First-principles data

ωB97X-D3(BJ) predicts that gaseous MoO(NH2)⁻ (triplet, anion of: amidooxomolybdenum) has a zero-point vibrational energy of 0.709 eV, a min. harmonic vib. freq. of 166 cm^-1 and a highest vibrational frequency in the harmonic approximation of 3672 cm^-1. LAK predicts that YNiGa [Pnma, No. 62] (r2SCAN-optimized geometry with lattice parameters b < a < c) has a Sharvin conductance per unit area through the (001) plane of 0.361 ×10¹⁵ S/m², a Sharvin conductance per unit area through the (100) plane of 0.471 ×10¹⁵ S/m², a Sharvin conductance per unit area through the (010) plane of 0.528 ×10¹⁵ S/m², a Sharvin conductance per unit area through the (110) plane of 0.532 ×10¹⁵ S/m², a Sharvin conductance per unit area through the (101) plane of 0.439 ×10¹⁵ S/m² and a Sharvin conductance per unit area through the (011) plane of 0.493 ×10¹⁵ S/m². B2GP-PLYP-D3(BJ)//ωB97X-D3(BJ) gives the dissociative attachment process e + SnH2(NH2) → H⁻ + SnH(NH2) in the gas phase (remark: not checked against measurements) a thermochemical reaction threshold ΔE(0 K) of 0.85 eV. r2SCAN+rVV10//rev-vdW-DF2 predicts that CpH adsorbed on Si-terminated HfSi(210) (axes b < c < a) (remark: the same calculation in rev-vdW-DF2 missed its lab check) has an adsorption energy E_ads (negative = bound) of -1.24 eV and a reaction energy of formation from gaseous CH4 and gaseous H2 of 5.52 eV. HSE06 ΔSCF on r2SCAN+rVV10 geometries predicts that an N atom (in C6H19GaHfN3O2; bonded to 2 C and Hf; one of 3 alike) of the adsorbed product of the step Ga-O-H* + Hf(NMe2)4 → Ga-O-Hf(NMe2)3* + HNMe2 (earlier: GaMe3 binds at O-H and loses Me as CH4, then H2O replaces the grafted group's Me with OH, releasing CH4 (twice)) on hydroxylated α-cristobalite SiO2(101) (single silanols, 4.9 OH/nm²) (0.61 nm⁻² coverage) (remark: not checked against measurements; the product may have lower forms) has a ΔEB(N 1s) vs. N bonded to 2 C and 1 Hf in Hf(NMe2)4(g) of 0.34 eV. r2SCAN+rVV10//rev-vdW-DF2 predicts that MoO2I2_ads + AlH2_ads → AlH2I_ads + MoO2I_ads over Mo(110) (remark: this method puts whole depositions too far uphill; a bond is so stretched that an adsorbate may be little more than its pieces) has a reaction energy at infinite separation of the adsorbed species of -0.09 eV. r2SCAN+rVV10 gives N2O adsorbed on a free monolayer of MoS2 (coverage 0.72 per nm², intact) (remark: not checked against measurements) an adsorption energy (negative if bound) of -0.18 eV. PBEsol on rescaled r2SCAN geometries predicts that Cl trapped at a vacancy of Al in scandium trialuminide (Al3Sc) [Pm-3m, No. 221] (remark: not checked against measurements) has a base-10 logarithm of the number of vacancies per host atom needed to bind half of the chlorine atoms at 100 °C of -48.3, a base-10 logarithm of the number of vacancies per host atom needed to bind half of the chlorine atoms at 400 °C of -27.1 and a base-10 logarithm of the number of vacancies per host atom needed to bind half of the chlorine atoms at 800 °C of -17.3. CCSD(T)//ωB97X-D3(BJ) gives the gas-phase dissociative ionization e⁻ + BMeI → BI + CH3⁺ + 2 e⁻ (remark: not checked against measurements) a thermochemical reaction threshold ΔE(0 K) of 12.65 eV. LDA on r2SCAN+rVV10 geometries predicts that a free-standing (10-10) film of 8 cation layers cut from α (corundum, R-3c) Al2O3 (indexed on a 4.8 × 4.8 × 13.0 Å cell, 2×1 cell, bare, doped with 2 Mg for Al and 1 O vacancy per 123 Å² cell, dopants in the outermost cation layer) (remark: the same calculation in r2SCAN+rVV10 missed its lab check) has a segregation energy from the film's middle (negative if favorable) of -0.960 eV per Mg. r²SCAN gives nitrogen incorporated in place of oxygen in an amorphous In-Ga-O network (In-to-Ga ratio of 2 to 1) (at an O site with original Ga–O bonds of 1.92 and 1.93 Å and In–O bonds of 2.12 and 2.17 Å) (remark: a learned potential made the glass; not checked against measurements, and a related check on crystals missed; a single hole may be bound too weakly; one site in one model) a donor ionization energy (+1/0) of 0.88 eV, a transition level ε(0/−1) measured down from the CBM of 0.86 eV, a transition level ε(+1/0) measured from the VBM of 0.62 eV and an acceptor ionization energy (0/−1) of 0.65 eV. r2SCAN+rVV10 predicts that a surface Al atom (bonded to 6 Al, and to Cl of the adsorbate; 0.3 Å above the adsorbate-free surface's top heavy atom) beside the adsorbed product of the step HfCl4 → HfCl3* + Cl* on bare Al(111) surface (0.91 nm⁻² coverage) (remark: the product may have lower forms) has a lower end of the Al–Al bond-length range of 2.85 Å, a max. Al-Al bond distance of 2.86 Å and a length of the Al-Cl bond to the adsorbed species of 2.18 Å. CCSD(T)//ωB97X-D3(BJ) gives dissociative electron attachment to gas-phase TeO2(OH)2 forming OH⁻ and TeO2(OH) (remark: not checked against measurements) a thermochemical reaction threshold ΔE(0 K) of 1.23 eV. r2SCAN molecular dynamics gives the recoil ejection of SiF3 from the surface of Si0.5Ge0.5(100)-(2×1), with one H on each dimer atom, then modified (H replaced by F: 6.5 per nm²) (recoil: 3.594 eV to whole SiF3, direction: outward normal, surface attachment: 1 Si-Ge bond, depth of group's Si below highest atom: 0.98 Å, cell: 1.22 nm², temperature: 0 K, one trajectory) a largest force drawing SiF3 back toward the surface of 2.04 eV/Å, a SiF3 displacement along the outward normal at peak force of 0.65 Å, a polar emission angle of SiF3 on clearing the surface of 26 degrees, a lateral center-of-mass kinetic energy of SiF3 upon detachment from the surface of 0.04 eV, a ro-vibrational KE of SiF3 upon detachment from the surface of 0.02 eV and a slab KE as the SiF3 fragment clears the surface of 0.25 eV. HSE06 (partly with r2SCAN force constants) + T-matrix and Boltzmann transport predicts that a tungsten-on-aluminum substitution in alpha-aluminium oxide [R-3c, No. 167] (direction-averaged, q = +3, n_def = 1e20 cm⁻³, carrier-phonon scattering not included) (remark: the same calculation in r2SCAN missed its lab check on dopants that give free carriers; the defect's scattering is probably a little low) has a reduction in lattice thermal conductivity at room temperature of 40 % and an increase in thermal resistivity at room temperature of 17 m K/kW. rev-vdW-DF2//r2SCAN+rVV10 predicts that the reaction O-H* + Ru(EtCp)2 → O-Ru(EtCp)* + EtCpH (Ru(EtCp)2 = bis(ethylcyclopentadienyl)ruthenium) at a full inhibitor layer of butanethiol (bound by BuSH + OH* → C4H9S* + H2O; 3.0 per nm²) on hydroxylated monoclinic ZrO2(-111), with 4.5 bridging OH per nm² (1.33 nm² cell) (remark: not checked against measurements; from a constrained structure, not a true saddle) has an apparent barrier (transition state vs. separated reactants) of 2.85 eV, an energy barrier with respect to the adsorbed state of 3.60 eV and a change in transition-state energy on inhibition, inhibited minus uninhibited, most favourable site on each surface of 1.97 eV.